{"compound": "NbW3Si8", "space_group": "Cmmm", "system": "-1% uniaxial strain along [010]", "method": "MACE-MPA-0 (machine-learned potential)", "cell volume per atom [Å³ per atom]": 14}
{"compound": "InGa2P3", "space_group": "P3m1", "system": "-1.2% biaxial strain in the (11-20) plane", "method": "DFT (PBE)", "(112̄0) out-of-plane strain [%]": 0.725}
{"compound": "HfVSiGe", "space_group": "Pm", "system": "on the lattice of HfTiSiGe", "method": "TPSS", "average DOS within approximately ±0.4 eV of the Fermi level [states/eV per atom]": 0.840}
{"compound": "Sb₂STe₂", "system": "ultrathin sheet, -0.75% biaxial strain in its plane", "method": "DFT (PBEsol)", "mean distance to the closest neighbouring atom [Å]": 2.879, "vertical distance between the top and bottom atoms [Å]": 7.155, "shortest bond length from Sb to its first coordination sphere [Å]": 2.682, "longest Sb–X distance (X = first-shell neighbor) [Å]": 3.123}